Calculated properties

MoO2Cl2* + Si* → MoO2Cl* + SiCl* over Mo(110) at an Si precoverage of 10.7 per nm², periodic surface cell of 1.12 square nanometres; rev-vdW-DF2 (remark: this method missed its lab check on clean surfaces' barriers; an adsorbed state may be short-lived; the surface itself rearranges); activation barrier from the separately adsorbed reactants 0.86 eV
cyclo[C(C(C)(CH))CHCHC(CH2)CHCH](ads) + O(ads) → cyclo[C(C(C)2)CHCHC(CH2)CHCH](ads) + OH(ads) on Ru(0001); r²SCAN+rVV10//rev-vdW-DF2 (remark: the same calculation in rev-vdW-DF2 missed its lab check); activation barrier from the separately adsorbed reactants 1.70 eV